Calculated properties

* Cs3K3H4F2 (C2): DFT-PBEsol (remark: doubtful) electron effective mass 0.81 electron masses